compound & space group & method & result \\
\hline
Ti$_3$S & R$\bar{3}$c, no. 167 & MACE-MPA-0 (machine-learned potential) & bulk modulus 117 GPa \\
Ti6Si2As & P-62m & PET-OMAD-S (machine-learned potential) & lowest optical phonon at the zone centre (negative if imaginary) 126.6 cm⁻¹ \\